DFT results

Crystal, Symmetry, Functional, ρ [g/cm3], Energy relative to competing phases [meV atom⁻¹], Cohesive energy [eV per atom]
Ba2OICl, "C2/m, #12", r²SCAN+rVV10, 4.71, 10, 4.76